compound & symmetry & theory & remark & top zone-centre optical mode [cm^-1] \\
\hline
ordered Ga$_{0.2}$Al$_{0.8}$P & #160 & PBE & without LO-TO splitting & 463 \\